{"compound": "GaAlAsSb", "space_group": "I212121", "method": "LDA", "bulk modulus [GPa]": 64}
{"compound": "monoclinic ordered Si0.5Ge0.5", "space_group": "#4", "method": "PBEsol", "bulk modulus [GPa]": 69}
{"compound": "rock salt KI", "method": "TPSS", "bulk modulus [GPa]": 9, "experiment": "bulk modulus = 11.7 GPa (rocksalt, 293 K)"}
{"compound": "B2 CdSc", "space_group": "#221", "method": "optB88-vdW", "bulk modulus [GPa]": 72}
{"compound": "tetragonal SnHgCdS4", "space_group": "#82", "method": "PET-OMat-S (machine-learned potential)", "bulk modulus [GPa]": 27}
{"compound": "trigonal ZnCd5S5Se", "space_group": "#156", "method": "Stillinger-Weber (force field)", "bulk modulus [GPa]": 66}
{"compound": "cubic Al3Rh", "space_group": "#221", "method": "optB88-vdW", "bulk modulus [GPa]": 130}
{"compound": "h-BN", "space_group": "P63/mmc", "method": "LDA", "bulk modulus [GPa]": 138, "experiment": "bulk modulus = 36 GPa (h-BN)"}